A substitutional strontium impurity at the hafnium site paired with a substitutional nitrogen impurity at the oxygen site (SrHf–NO) in polar orthorhombic HfO2 (Pca21) (charge 0, spin 1/2, on the O site with 3 Hf at a mean 2.10 Å, about C1 symmetry, nucleus: Sr with 7 O at 2.34 to 2.92 Å and 1 N at 2.71 Å, part of the defect, 2.71 Å from the atom with the most spin) was studied in DFT-HSE06 (remark: the electron may be partly the host's own; the isotropic part lacks core polarization), where its a_iso(⁸⁷Sr) equals 0.47 MHz and its axial part (A∥ − A_iso)/2 of the ⁸⁷Sr hyperfine interaction equals -0.34 MHz.
A hydrogen interstitial defect paired with a substitutional aluminum impurity at the titanium site (H(i)–Al(Ti)) in tetragonal SrTiO3 (charge +1, spin 1/2, about C1 symmetry, nucleus: Sr with 1 H at 2.44 Å and 11 O at 2.54 to 2.87 Å, 2.85 Å from the atom with the most spin) was studied in PBEsol on HSE06 geometries (remark: some of the distortion may be the host's own; the isotropic part lacks core polarization), where its a_iso(⁸⁷Sr) equals 2.83 MHz and its axial part (A∥ − A_iso)/2 of the ⁸⁷Sr hyperfine interaction equals 0.17 MHz.